Simulation summary

SrGaGe (space group P63/mmc) by r2SCAN -> phonon energy at which the cumulative resistivity at 77 K reaches 50% of its total 8.8 meV
orthorhombic Pd3B (space group Pnma, orthorhombic) by r2SCAN -> phonon energy at which the cumulative resistivity at 77 K reaches 50% of its total 13 meV
monoclinic Zr3C2O (space group C2/m, monoclinic) by r2SCAN -> phonon energy at which the cumulative resistivity at 77 K reaches 50% of its total 22 meV
α-ThSi2-type LaSi2 by r2SCAN -> phonon energy at which the cumulative resistivity at 77 K reaches 50% of its total 14 meV
tetragonal Hf5MnZn4 (space group P4/mmm, tetragonal) by r2SCAN -> phonon energy at which the cumulative resistivity at 77 K reaches 50% of its total 12 meV
Nd5Ir2 (space group C2/c) by r2SCAN -> phonon energy at which the cumulative resistivity at 77 K reaches 50% of its total 6.8 meV
Zr2AlC (space group R-3m) by r2SCAN -> phonon energy at which the cumulative resistivity at 77 K reaches 50% of its total 9.3 meV
cubic Zr3Hg (space group Pm-3n, cubic) by PBEsol with spin–orbit coupling -> phonon energy at which the cumulative resistivity at 77 K reaches 50% of its total 16 meV
NaCl-type ThAs by r2SCAN -> phonon energy at which the cumulative resistivity at 77 K reaches 50% of its total 11 meV
tetragonal Mg4IrCu (space group I422, tetragonal) by PBEsol with spin–orbit coupling -> phonon energy at which the cumulative resistivity at 77 K reaches 50% of its total 9.9 meV
tetragonal Nb2MoSn (space group P4_2/mmc, tetragonal) by PBEsol with spin–orbit coupling -> phonon energy at which the cumulative resistivity at 77 K reaches 50% of its total 20 meV
cubic Ti3TaN4 (space group Pm-3m, cubic) by r2SCAN -> phonon energy at which the cumulative resistivity at 77 K reaches 50% of its total 17 meV